DFT results

[GFN1-xTB (tight binding)] SnGe2Si9 (R3): calculated largest eigenvalue gap in the neighborhood of the Fermi level = 0.390 eV, calculated highest occupied to lowest unoccupied eigenvalue gap = 0.390 eV
[hybrid DFT (HSE06)] orthorhombic MnRbFrF5 (Pmmm): calculated largest eigenvalue gap in the neighborhood of the Fermi level = 4.194 eV, calculated highest occupied to lowest unoccupied eigenvalue gap = 4.194 eV, largest local magnetic moment (spin contribution) = 3.464 μ_B
[WC] orthorhombic perovskite NbKO3, Ru-for-Nb substitution, 1/8 substitution: calculated largest eigenvalue gap in the neighborhood of the Fermi level = 0.611 eV, calculated highest occupied to lowest unoccupied eigenvalue gap = 0.611 eV
[hybrid DFT (HSE06)] triclinic Tl2Se2O5 (P1), neutral missing O atom (site 2 of 5), 27-atom supercell: calculated largest eigenvalue gap in the neighborhood of the Fermi level = 3.208 eV, calculated highest occupied to lowest unoccupied eigenvalue gap = 3.208 eV